- lone W adatom on pristine Si(100) (asymmetric dimers, p(2×2) periodicity), not reacted with the substrate: HSE06+D3(BJ)//r²SCAN+rVV10 (remark: the same calculation in r2SCAN+rVV10 missed its lab check; may include a change of the surface itself; the program warned about an electronic state) single-atom adsorption strength relative to the gas-phase atom (higher = more strongly bound) 5.35 eV
- single Ru adatom on the Rh(111) surface, not reacted with the substrate: r²SCAN+rVV10 (remark: this method missed its lab check; the slab's magnetism may be an artefact) single-atom adsorption strength relative to the gas-phase atom (higher = more strongly bound) 4.59 eV
- one Ta atom on an otherwise adsorbate-free monoclinic HfO2(-111) slab, not reacted with the substrate: PBEsol (remark: the same calculation in r2SCAN+rVV10 missed its lab check; rests on an intact structure that is metastable against reacting with the surface) single-atom adsorption strength relative to the gas-phase atom (higher = more strongly bound) 3.98 eV
- Rh adatom on bare MgO(100), not reacted with the substrate: r²SCAN+rVV10 (remark: this method missed its lab check) single-atom adsorption strength relative to the gas-phase atom (higher = more strongly bound) 1.52 eV
- single Ni adatom on α-cristobalite SiO2(101) with 4.9 single silanols per nm², not reacted with the substrate: r²SCAN+rVV10 (remark: this method missed its lab check) single-atom adsorption strength relative to the gas-phase atom (higher = more strongly bound) 1.18 eV
- isolated aluminum adatom on TiN(111) with NH groups filling all nitrogen sites of the next growth layer, not reacted with the substrate: RPBE (remark: the same calculation in r2SCAN+rVV10 missed its lab check; an idealized termination) single-atom adsorption strength relative to the gas-phase atom (higher = more strongly bound) 2.83 eV
- lone Cu adatom on Mo(110) with 0.5 ML of O preadsorbed at threefold hollows in a (2×1) pattern, not reacted with the substrate: PBEsol (remark: the same calculation in r2SCAN+rVV10 missed its lab check) single-atom adsorption strength relative to the gas-phase atom (higher = more strongly bound) 3.01 eV
- single Rh adatom on the Ti(0001) surface, not reacted with the substrate: RPBE (remark: the same calculation in r2SCAN+rVV10 missed its lab check; the slab's magnetism may be an artefact) single-atom adsorption strength relative to the gas-phase atom (higher = more strongly bound) 6.16 eV